First-principles data

compound & symmetry & system & method & result \\
\hline
AlGaInSb3 & Cm & +3% axial strain in the [001] direction & HSE06 & distance from Sb to its farthest first-shell neighbor 2.843 Å; average transverse strain -0.904 % \\
InSb & Pmna & +1.5% axial strain in the [001] direction & r2SCAN & distance from Sb to its farthest first-shell neighbor 3.206 Å; average transverse strain -0.317 % \\
Al3In3N3P2Sb & Pmm2 & +1% equibiaxial strain in (100) & r2SCAN & distance from Sb to its farthest first-shell neighbor 2.715 Å; relative change in the (100) interplanar spacing -0.956 % \\
Ga3InPSb3 & Amm2 & -1.5% equibiaxial strain in (100) & r2SCAN & distance from Sb to its farthest first-shell neighbor 2.785 Å; relative change in the (100) interplanar spacing 0.888 % \\
Bi3SbSeTe5 & Pm & +1% biaxial strain in the (001) plane & HSE06+D3 & distance from Sb to its farthest first-shell neighbor 3.185 Å; relative change in the (001) interplanar spacing -1.119 % \\
GaAl3P2Sb2 & Cm & +2% biaxial strain in the (001) plane & HSE06 & distance from Sb to its farthest first-shell neighbor 2.698 Å; relative change in the (001) interplanar spacing -1.472 % \\
As2La4PSb & Cmmm & -0.75% equibiaxial strain in (001) & r2SCAN & distance from Sb to its farthest first-shell neighbor 3.205 Å; relative change in the (001) interplanar spacing 0.538 % \\
AgF6S16Sb & C2/c & under 1.5 GPa pressure & r2SCAN+D3(BJ) & distance from Sb to its farthest first-shell neighbor 1.901 Å; ΔV/V_0 -7.944 % \\
AlAs2Ga7Sb6 & Pm & +1.6% equibiaxial strain in (001) & r2SCAN & distance from Sb to its farthest first-shell neighbor 2.699 Å; relative change in the (001) interplanar spacing -1.382 % \\
InO3Sb & Pnma & - & HSE06 & distance from Sb to its farthest first-shell neighbor 2.043 Å \\
Ti6CrSb2 & Amm2 & +1% uniaxial strain along [001] & PBEsol & distance from Sb to its farthest first-shell neighbor 2.834 Å; average transverse strain -0.417 % \\
La5P4Sb & C2/m & +1% equibiaxial strain in (001) & PBEsol & distance from Sb to its farthest first-shell neighbor 3.179 Å; relative change in the (001) interplanar spacing -0.711 % \\
MgSb4Sr4Zn & Cm & +1.5% equibiaxial strain in (001) & r2SCAN & distance from Sb to its farthest first-shell neighbor 3.495 Å; relative change in the (001) interplanar spacing -1.868 % \\
MoPSb & Cmc21 & -1.6% equibiaxial strain in (100) & r2SCAN & distance from Sb to its farthest first-shell neighbor 2.771 Å; relative change in the (100) interplanar spacing 1.181 % \\
Cr4P7Sb & P1 & under 20 GPa pressure & r2SCAN & distance from Sb to its farthest first-shell neighbor 2.616 Å; ΔV/V_0 -9.517 % \\
Bi2S2Sb & C2/m & +3% equibiaxial strain in (001) & HSE06 & distance from Sb to its farthest first-shell neighbor 3.832 Å; relative change in the (001) interplanar spacing -2.337 % \\
Cl6NS2Sb & Immm & under 4 GPa pressure & HSE06+D3 & distance from Sb to its farthest first-shell neighbor 2.366 Å; ΔV/V_0 -19.09 % \\
Al4As4PSb & Imm2 & under 6 GPa pressure & r2SCAN & distance from Sb to its farthest first-shell neighbor 2.740 Å; ΔV/V_0 -7.483 % \\
AsCd2Cs4Mg2Sb3 & Fmm2 & under 1 GPa pressure & r2SCAN & distance from Sb to its farthest first-shell neighbor 2.961 Å; ΔV/V_0 -4.374 % \\